Simulation summary

CoNiSe6Y2 [R-3, #148]; AM05; D(E) averaged from about 0.4 eV below to about 0.4 eV above EF: 0.554 states/eV per atom
Ti2NbIn [Cmmm]; optB88-vdW; D(E) averaged from about 0.4 eV below to about 0.4 eV above EF: 1.108 states/eV per atom
AgAuInY [I-4m2, #119]; TM; D(E) averaged from about 0.4 eV below to about 0.4 eV above EF: 0.363 states/eV per atom; enthalpy of mixing ΔH_mix from the Fm-3m end members YAg2In and YAu2In: -11.41 meV atom⁻¹
Fe3Ta2V [R-3m, #166]; r2SCAN-L (remark: doubtful); D(E) averaged from about 0.4 eV below to about 0.4 eV above EF: 1.102 states/eV per atom; electron spin polarization in an energy window around EF: -7.66 %; largest local spin magnetic moment μ_spin: 1.643 Bohr magnetons
Ca4Sn2Te7Se [Pm]; SCAN+rVV10 (remark: doubtful); D(E) averaged from about 0.4 eV below to about 0.4 eV above EF: 0.354 states/eV per atom
AlGaPt2 [P4/mmm, #123]; r2SCAN; D(E) averaged from about 0.4 eV below to about 0.4 eV above EF: 0.375 states/eV per atom; ω_max(Γ) of the simulation cell: 248.3 cm^-1
SrZn2AlSi [C2]; PBEsol; D(E) averaged from about 0.4 eV below to about 0.4 eV above EF: 0.237 states/eV per atom
Sr2CaAu3Si6 [C2/m]; vdW-DF3-opt2; D(E) averaged from about 0.4 eV below to about 0.4 eV above EF: 0.283 states/eV per atom
Au4La [I4/mmm, #139]; optB86b-vdW; D(E) averaged from about 0.4 eV below to about 0.4 eV above EF: 0.368 states/eV per atom
Hf2S2SeTe3Zr [Cm, #8]; rMS-RPBEl; D(E) averaged from about 0.4 eV below to about 0.4 eV above EF: 0.187 states/eV per atom
B2InMn2 [Cmmm, #65]; PBEsol+SOC; D(E) averaged from about 0.4 eV below to about 0.4 eV above EF: 0.739 states/eV per atom
CoFeNb10 [I4/mmm, #139]; BLYP; D(E) averaged from about 0.4 eV below to about 0.4 eV above EF: 1.115 states/eV per atom; electron spin polarization in an energy window around EF: 4.06 %; largest local spin magnetic moment μ_spin: 1.026 Bohr magnetons
HfZrTa2V4Ge4 [I4mm]; r2SCAN; D(E) averaged from about 0.4 eV below to about 0.4 eV above EF: 0.445 states/eV per atom
La6P4SSe [C2/m, #12]; BEEF-vdW; D(E) averaged from about 0.4 eV below to about 0.4 eV above EF: 0.368 states/eV per atom; enthalpy of mixing ΔH_mix from the P-3m1 end members La3P2S and La3P2Se: 2.710 meV atom⁻¹
Al3C2NTi6 [Cm, #8]; OFR2; D(E) averaged from about 0.4 eV below to about 0.4 eV above EF: 0.445 states/eV per atom
CuIr2Zn [P4mm, #99]; vdW-DF-cx; D(E) averaged from about 0.4 eV below to about 0.4 eV above EF: 0.731 states/eV per atom
BiLa4O4Sb [Cmmm, #65]; PBEsol; D(E) averaged from about 0.4 eV below to about 0.4 eV above EF: 0.173 states/eV per atom; G_Hill: 33.44 GPa; Young's modulus E in the Hill approximation: 85.99 GPa; ω_max(Γ) of the simulation cell: 524.6 cm^-1; enthalpy of mixing ΔH_mix from the I4/mmm end members La2BiO2 and La2SbO2: 0.630 meV atom⁻¹; Poisson's ratio from the Hill-averaged bulk and shear moduli: 0.286
Ca8GeP2Sn [I4/mmm, #139]; r2SCAN+SOC; D(E) averaged from about 0.4 eV below to about 0.4 eV above EF: 0.361 states/eV per atom
In10PN [P2/m]; PBEsol (remark: doubtful: the cells may differ in a second way, such as a distortion that only some of them made, so their differences needn't come from the stated change); D(E) averaged from about 0.4 eV below to about 0.4 eV above EF: 0.355 states/eV per atom
GaInMg6Sr [P4mm, #99]; SCAN; D(E) averaged from about 0.4 eV below to about 0.4 eV above EF: 0.378 states/eV per atom; enthalpy of mixing ΔH_mix from the P4/mmm end members SrMg6Ga2 and SrMg6In2: 0.571 meV atom⁻¹
Sn2Ti [I4/mcm, #140]; optPBE-vdW; D(E) averaged from about 0.4 eV below to about 0.4 eV above EF: 0.767 states/eV per atom
CaGePdRuSi [C222_1, #20]; rMS-RPBEl; D(E) averaged from about 0.4 eV below to about 0.4 eV above EF: 0.382 states/eV per atom; enthalpy of mixing ΔH_mix from the I-4m2 end members CaPdRuGe2 and CaPdRuSi2: -0.756 meV atom⁻¹
B2 CoGa [Pm-3m, #221]; PBEsol; D(E) averaged from about 0.4 eV below to about 0.4 eV above EF: 0.611 states/eV per atom
InSc8 [I4/mmm, #139]; r2SCAN-L; D(E) averaged from about 0.4 eV below to about 0.4 eV above EF: 1.657 states/eV per atom